First-principles data

Q: What does DFT (r2SCAN) give for CaLa$_2$Ir [R$\bar{3}$m]?
A: The mean atomic volume is 38.1 Å³/atom.

Q: What does DFT (PBEsol) give for Pd2CoNiSn8 [I4/mmm]?
A: The near-Fermi-level density of states (DOS, window half-width ≈ 0.4 eV) is 0.418 states/eV per atom.

Q: What does B1WC give for Fe substituting for Zn in ilmenite-type ZnSiO$_3$ (1 in 8)?
A: The calculated HOMO-LUMO energy gap ΔE$_{HL}$ is 3.059 eV, the total spin moment per cell is 4 μ_B and the largest local spin magnetic moment μ$_{spin}$ is 3.632 μ_B.

Task: estimate the DFT (PBEsol) result for Be$_4$SiC$_3$N$_8$ [C2].
Answer: harmonic average of the effective mass of holes over crystal directions 0.702 mₑ and ΔE$_{mix}$ vs. I$\bar{4}$2d BeCN$_2$ and I$\bar{4}$2d BeSiN$_2$ 71.24 meV/atom

Q: What does DFT (LDA) give for Mg11ScB4N12 [Cmmm] (middle pair) (remark: doubtful: it includes the strain energy of another functional's geometry)?
A: The defect–defect interaction energy (negative if attractive) is 0.355 eV.

Task: estimate the DFT (r2SCAN) result for ZrSnO$_4$(100) surface [I$\bar{4}$m2] (4.0 Å film).
Answer: surface energy σ 1.00 J/m2

Q: What does hybrid DFT (HSE06) give for the (110) surface of epsilon-Ti2N [P42/mnm] (10.4 Å film) (remark: doubtful: it includes the strain energy of another functional's geometry)?
A: The surface energy σ is 2.62 J/m2.

Q: What does r2SCAN+D3(BJ) give for N substituting for O in Sr$_2$CoO$_2$Br$_2$ [I4/mmm] (1 in 10)?
A: The a is 4.041 Å, the unit cell dimension c is 16.56 Å, the mean dopant-site bond length (CN = 2) is 1.844 Å and the ΔV$_{atom}$/V$_{atom}$ is 0.035 %.

Task: estimate the DFT (r2SCAN) result for the (010) surface of Ba5SnS6 [C2/m] (19.9 Å film).
Answer: surface energy σ 0.62 J/m2

Task: estimate the DFT (r2SCAN) result for Mg$_2$Ag$_3$In(11$\bar{2}$0) surface [P$\bar{3}$m1] (7.0 Å film).
Answer: WF 4.20 eV

Q: What does SevenNet-0 (machine-learned potential) give for a neutral Ti antisite on the Rh site in TiRhCo$_2$ [P4/mmm] (32-atom cell, from the pure elements)?
A: The defect formation energy is 0.24 eV.

Q: What does hybrid DFT (HSE06) give for Ti$_{10}$Sn$_7$ [P$\bar{3}$1m] (remark: doubtful: it includes the strain energy of another functional's geometry)?
A: The formation enthalpy is -0.39 eV atom⁻¹.

Q: What does rev-vdW-DF2 give for Mg$_2$HgSe$_3$(010) surface [Cc] (6.4 Å film)?
A: The VBM depth below vacuum is 6.06 eV.

Task: estimate the DFT (r2SCAN) result for a (10$\bar{1}$0) slab of Mg$_3$Ir$_2$PdIn$_3$ (about 13 Å thick (on the ordered crystal's own axes), with Ga for the outermost In).
Answer: WF 4.06 eV

Task: estimate the hybrid DFT (HSE06) result for the (0001) surface of Co3Al4 [R-3m] (6.4 Å film) (remark: doubtful: it includes the strain energy of another functional's geometry).
Answer: surface energy σ 1.84 J/m2

Task: estimate the PET-MAD-S 1.6 (machine-learned potential) result for Nb$_3$V$_4$Sn$_2$ [P$\bar{3}$m1].
Answer: shear modulus (VRH average) 53.76 GPa, polycrystalline Young's modulus (Hill) 143.3 GPa, single-crystal elastic constant C11 238.6 GPa, single-crystal elastic constant C12 110.5 GPa, single-crystal elastic constant C13 75.66 GPa and single-crystal elastic constant C33 281.6 GPa